Simulation summary

At the HSE06+D3 level, an atomically thin sheet of hexagonal LaFI2 in No. 194 (number of layers: 2) shows an ionization potential of 7.2 eV.
According to DFT-HSE06, the (1 0 0) face of tetragonal TiRuAgAl in No. 119 (thickness t = 3.7 Å) (remark: doubtful) has a work function of 3.7 eV.
According to DFT-r2SCAN, the (1 0 1) face of tetragonal Hf5NbFe4 in No. 123 (thickness t = 9.2 Å) has a density of states within about 0.2 eV of the Fermi level of 0.827 states/eV per atom, a spin polarisation near the Fermi level of -10.76 % and a largest spin moment on one atom of 2.779 μB.
According to DFT-PBEsol, the (0001) surface of Sc4Rh2Ga in R-3m (21.8 Å film) has a work function of 2.8 eV.
According to rVV10, trigonal HfZrTiS6 in No. 156 has a theoretical widest gap near the Fermi level of 0.355 eV and a theoretical gap between filled and empty levels of 0.355 eV.
According to DFT-r2SCAN, a (110) surface slab of Ca5Zn4Ge (~10 Å thick, indexed on the ordered crystal's axes, outermost Ca replaced by Sr) has a density of states within about 0.2 eV of the Fermi level of 0.732 states/eV per atom.
At the DFT (LDA) level, the (1 0 0) face of tetragonal TiNb2Si2 in No. 127 (thickness t = 10.0 Å) shows a work function of 4.3 eV.
At the DFT-HSE06 level, trigonal SrCa3Cu4 in No. 156 shows a density of states within about 0.4 eV of the Fermi level of 0.521 states/eV per atom.
At the PBEsol+D3 level, a neutral P-site vacancy (V_{P}) (site 5 of 7) in monoclinic Ga4B3P7 in No. 8 (42-atom host supercell) (remark: doubtful: the moment doesn't fit the electron count, so bands are partly filled on this k-mesh) shows a net spin moment of the cell of 0.873 μB and a largest spin moment on one atom of 0.101 μB.
At the DFT-r2SCAN level, trigonal KBaVF6 in No. 156 shows a largest spin moment on one atom of 1.633 μB.
At the vdW-DF-cx level, hexagonal YCu4Ga6 in No. 187 shows a density of states within about 0.4 eV of the Fermi level of 0.309 states/eV per atom.
At the DD-r2SCANH level, vacancy-ordered double perovskite rubidium hexabromotitanate(IV) shows a theoretical band gap of 3.8 eV.
According to DFT-r2SCAN, Zn substituting for Al in BaAl2Ti2O8 in P-3 (1 in 4) has a lattice constant a of 5.581 Å, a lattice constant c of 8.000 Å, a mean distance from the doped site to its 4 nearest neighbours of 1.899 Å and a change in volume per atom of 1.441 %.
At the DFT-PBEsol level, neutral antisite Mn on the B sublattice (Mn_{B}) in hexagonal manganese diboride in No. 191 (24-atom supercell, Mn-rich conditions) shows a defect formation energy of 2.8 eV.
According to PET-OMat-S+D3(BJ) (machine-learned potential), monoclinic CoSbP in No. 14 has a bulk modulus of 139 GPa.
According to r2SCAN+rVV10, Pt at the Pb position (Pt_{Pb}) in rock-salt lead selenide (doped with 6.25% platinum) has a lattice constant a of 6.091 Å, a mean distance from the doped site to its 6 nearest neighbours of 2.733 Å and a change in volume per atom of -2.414 %.
At the MACE-MPA-0 (machine-learned potential) level, Ga at the Ir position (Ga_{Ir}) in rhombohedral Ca4IrO6 in No. 167 (1 out of 4) shows a substitution energy of -2.5 eV.
According to PET-MAD-S 1.6 (machine-learned potential), Mg4Ag5AuInHg in P2/m has an energy of formation of -0.2 eV per atom.
At the DFT-r2SCAN level, a neutral Ga-site vacancy (V_{Ga}) (site 2 of 3) in trigonal Sc4InGa3N8 in No. 156 (48-atom host supercell) shows a net spin moment of the cell of 3 μB and a largest spin moment on one atom of 0.626 μB.
According to DFT-PBEsol, As at the Se position (As_{Se}) (next to 1 Ga and 3 V) in rhombohedral V3CoGaSe8 in No. 160 (1 out of 16) (remark: doubtful: the average over energy may be far from the value at the Fermi level itself, and can even change the other way) has a density of states within about 0.4 eV of the Fermi level of 0.550 states/eV per atom and a spin polarisation near the Fermi level of -5.85 %.
At the PET-OMat-S (machine-learned potential) level, monoclinic Ta4TiV3Fe4 in No. 10 shows a bulk modulus of 191 GPa.
According to vdW-DF3-opt1, tetragonal SrCaRh2Ge2 in No. 99 has a density of states within about 0.4 eV of the Fermi level of 0.575 states/eV per atom, a shear modulus (Hill average) of 38.97 GPa, a Young's modulus (Hill average) of 96.82 GPa, an elastic constant C11 of 146.9 GPa, an elastic constant C12 of 57.23 GPa and an elastic constant C13 of 41.67 GPa.
According to DFT-PBEsol, monoclinic Co4Al2SiGe3 in No. 8 has a volume of 13 Å³ per atom.
According to PET-OMat-S (machine-learned potential), ScZrTe in P4/nmm has a volume of 23 Å³ per atom.